r2SCAN+rVV10 gives Cl₆KRb₂Tl (space group P2₁/c, No. 14) an atomic volume of 31.2 Å³/atom.

r2SCAN predicts that AlIMgO₆ (space group P-31c, No. 163) has an atomic volume of 10.6 Å³/atom.

r2SCAN predicts that FeNi5Pt2 (space group Pbam) has an atomic volume of 12.1 Å³/atom.

r2SCAN gives Ca3Ni2Sn4 (space group C2/m) an atomic volume of 23.8 Å³/atom.